| formula | theory | remark | result |
|---|---|---|---|
| CHNH* dissociation to CNH* + H* at the (10-15) surface of ruthenium | harmonic transition-state theory on r2SCAN+rVV10//rev-vdW-DF2 | the same calculation in rev-vdW-DF2 missed its lab check on barriers | 200 °C forward rate constant, log10(k/s⁻¹) 12.7; 300 °C forward rate constant, log10(k/s⁻¹) 12.8; 400 °C forward rate constant, log10(k/s⁻¹) 12.9; common logarithm of the rate constant of the back reaction in s⁻¹ per site, at 300 °C and unit coverages 6.2 |
| reaction Al(N(CH3)2)(CH3)2* → Al(N(CH3)2)(CH3)* + CH3* on Mo(321) | harmonic transition-state theory on r2SCAN+rVV10//rev-vdW-DF2 | the same calculation in rev-vdW-DF2 missed its lab check on barriers | 200 °C forward rate constant, log10(k/s⁻¹) 12.5; 300 °C forward rate constant, log10(k/s⁻¹) 12.7; 400 °C forward rate constant, log10(k/s⁻¹) 12.8; common logarithm of the rate constant of the back reaction in s⁻¹ per site, at 300 °C and unit coverages 5.4; log10 γ at 300 °C, γ = reaction probability per gas-surface collision 0.0 |